DFT results

Si-site Pt in beta-silicon nitride (charge -1, spin 1/2, about C1 symmetry, nucleus: N with 2 Si at 1.66 to 1.67 Å and 1 Pt at 1.97 Å, 1.97 Å from the atom with the most spin) was studied in r2SCAN on HSE06 geometries (remark: in a test radical the isotropic part was over 25% off the all-electron value), where its a_iso(¹⁴N) equals 5.52 MHz and its b(¹⁴N) in A∥ = a + 2b equals 3.17 MHz.